Simulation summary

1. gas-phase dissociation SiF3(iPr-amd) → SiF2(iPr-amd) + F, iPr-amd: N,N'-diisopropylacetamidinato: r²SCAN-D4//ωB97X-D3(BJ) (remark: not checked against measurements) bond dissociation energy at 0 K 6.74 eV
2. gas-phase dissociation TiH(vinyl)3 → TiH(vinyl)2 + C2H3: CCSD(T)//ωB97X-D3(BJ) (remark: not checked against measurements; some of this molecule's thresholds have a large triples correction) bond dissociation energy at 0 K 2.97 eV
3. vapor-phase Si(NiPr₂) splitting into one silicon atom and NiPr₂: CCSD(T)//ωB97X-D3(BJ) (remark: not checked against measurements) bond dissociation energy at 0 K 3.88 eV
4. gas-phase dissociation Mn(OH)(acac) → Mn(acac) + OH, acac: acetylacetonato: PBE0-D3(BJ)//ωB97X-D3(BJ) (remark: not checked against measurements) bond dissociation energy at 0 K 4.23 eV
5. the gas-phase dissociation Co(CO)2(NO)(PH3) → Co(CO)2(PH3) + NO: CCSD(T)//ωB97X-D3(BJ) (remark: not checked against measurements; some of this molecule's thresholds have a large triples correction; spin-contaminated) bond dissociation energy at 0 K 2.35 eV
6. gas-phase dissociation FeCpMe(CO)2 → FeCpMe(CO) + CO: ωB97M-V//ωB97X-D3(BJ) (remark: not checked against measurements) bond dissociation energy at 0 K 1.10 eV
7. gas-phase dissociation IrCp(PH3) → IrCp + PH3: CCSD(T)//ωB97X-D3(BJ) (remark: not checked against measurements) bond dissociation energy at 0 K 2.41 eV
8. gas-phase dissociation La(vinyl)3 → La(vinyl)2 + C2H3: PBE0-D3(BJ)//ωB97X-D3(BJ) (remark: not checked against measurements) bond dissociation energy at 0 K 3.19 eV
9. gas-phase dissociation Se(NHMe)(NEtMe) → Se(NHMe) + NEtMe: r²SCAN-D4//ωB97X-D3(BJ) (remark: not checked against measurements) bond dissociation energy at 0 K 1.59 eV
10. gas-phase dissociation MnEt(CO)5 → Mn(CO)5 + C2H5: B2GP-PLYP-D3(BJ)//ωB97X-D3(BJ) (remark: not checked against measurements) bond dissociation energy at 0 K 1.53 eV
11. gas-phase dissociation Pt(CO)2(thf) → Pt(CO)(thf) + CO, thf: tetrahydrofuran: B2GP-PLYP-D3(BJ)//ωB97X-D3(BJ) (remark: not checked against measurements) bond dissociation energy at 0 K 0.83 eV
12. gas-phase dissociation RuCp2 → RuCp + Cp: CCSD(T)//ωB97X-D3(BJ) (remark: not checked against measurements) bond dissociation energy at 0 K 6.27 eV
13. gas-phase dissociation Nb(tBu)Cl4 → Nb(tBu)Cl3 + Cl: PBE0-D3(BJ)//ωB97X-D3(BJ) (remark: not checked against measurements) bond dissociation energy at 0 K 2.88 eV
14. gas-phase dissociation ScCl2(NHtBu) → ScCl2 + NHtBu: ωB97M-V//ωB97X-D3(BJ) (remark: not checked against measurements; unsure, as CCSD(T) disagrees) bond dissociation energy at 0 K 4.13 eV
15. gas-phase dissociation S(NHMe)(NEtMe) → S(NHMe) + NEtMe: B2GP-PLYP-D3(BJ)//ωB97X-D3(BJ) (remark: not checked against measurements) bond dissociation energy at 0 K 2.04 eV
16. gas-phase dissociation Cr(CO)4(PMe3) → Cr(CO)4 + PMe3: B2GP-PLYP-D3(BJ)//ωB97X-D3(BJ) (remark: not checked against measurements) bond dissociation energy at 0 K 2.31 eV
17. gas-phase dissociation TiCpBr2 → TiCpBr + Br: CCSD(T)//ωB97X-D3(BJ) (remark: not checked against measurements; some of this molecule's thresholds have a large triples correction) bond dissociation energy at 0 K 3.86 eV
18. gas-phase dissociation ZrCl3(hmds) → ZrCl2(hmds) + Cl, hmds: bis(trimethylsilyl)amido: r²SCAN-D4//ωB97X-D3(BJ) (remark: not checked against measurements) bond dissociation energy at 0 K 5.00 eV
19. the gas-phase dissociation SeMe(NiPr2) → Se(NiPr2) + CH3: PBE0-D3(BJ)//ωB97X-D3(BJ) (remark: not checked against measurements) bond dissociation energy at 0 K 2.07 eV
20. gas-phase dissociation CrO2(NEtMe)2 → CrO2(NEtMe) + NEtMe: B2GP-PLYP-D3(BJ)//ωB97X-D3(BJ) (remark: not checked against measurements; the double hybrid and the other functionals disagree; spin-contaminated) bond dissociation energy at 0 K 4.44 eV
21. gas-phase dissociation NbCl4(NEtMe) → NbCl3(NEtMe) + Cl: ωB97M-V//ωB97X-D3(BJ) (remark: not checked against measurements) bond dissociation energy at 0 K 2.93 eV
22. gas-phase dissociation Mo(CO)5(NMe3) → Mo(CO)5 + NMe3: B2GP-PLYP-D3(BJ)//ωB97X-D3(BJ) (remark: not checked against measurements) bond dissociation energy at 0 K 1.52 eV
23. the gas-phase dissociation TaO(OH)(OtBu)2 → Ta(OH)(OtBu)2 + O: r²SCAN-D4//ωB97X-D3(BJ) (remark: not checked against measurements) bond dissociation energy at 0 K 8.27 eV
24. the gas-phase dissociation BMe3(thf) → BMe2(thf) + CH3, thf: tetrahydrofuran: ωB97M-V//ωB97X-D3(BJ) (remark: not checked against measurements) bond dissociation energy at 0 K 4.33 eV
25. gas-phase dissociation Zr(vinyl)(NMe2)3 → Zr(vinyl)(NMe2)2 + NMe2: B2GP-PLYP-D3(BJ)//ωB97X-D3(BJ) (remark: not checked against measurements) bond dissociation energy at 0 K 3.90 eV
26. gas-phase dissociation CoCp(CO)(NCMe) → CoCp(CO) + MeCN, NCMe: acetonitrile: B2GP-PLYP-D3(BJ)//ωB97X-D3(BJ) (remark: not checked against measurements; a ground state's spin is unsure) bond dissociation energy at 0 K 1.26 eV
27. the gas-phase dissociation Cr(CO)5(OH2) → Cr(CO)4(OH2) + CO: r²SCAN-D4//ωB97X-D3(BJ) (remark: not checked against measurements) bond dissociation energy at 0 K 1.59 eV
28. gas-phase dissociation CrCp(OH) → CrCp + OH: PBE0-D3(BJ)//ωB97X-D3(BJ) (remark: not checked against measurements) bond dissociation energy at 0 K 4.38 eV
29. the gas-phase dissociation Ti(CH2tBu)Cl3 → TiCl3 + CH2tBu: PBE0-D3(BJ)//ωB97X-D3(BJ) (remark: not checked against measurements) bond dissociation energy at 0 K 2.08 eV
30. gas-phase dissociation Ni(CO)2(NCMe) → Ni(CO)(NCMe) + CO, NCMe: acetonitrile: B2GP-PLYP-D3(BJ)//ωB97X-D3(BJ) (remark: not checked against measurements) bond dissociation energy at 0 K 1.27 eV
31. gas-phase dissociation Zr(SiH3)(NMe2)3 → Zr(SiH3)(NMe2)2 + NMe2: PBE0-D3(BJ)//ωB97X-D3(BJ) (remark: not checked against measurements) bond dissociation energy at 0 K 3.88 eV
32. gas-phase dissociation PMe2(tBu) → PMe(tBu) + CH3: r²SCAN-D4//ωB97X-D3(BJ) (remark: not checked against measurements) bond dissociation energy at 0 K 2.82 eV